Simulation summary

[TM] silver indium selenide (AgInSe2) in R-3m, ε_biax = -1.5% in the (11-20) plane: density of states within about 0.2 eV of the Fermi energy = 0.250 states/eV per atom, average band velocity magnitude at E_F = 3.693 10⁵ m/s
[r2SCAN] Ca5MgSSe5 in Cm (remark: doubtful): CBM effective mass = 0.41 m_e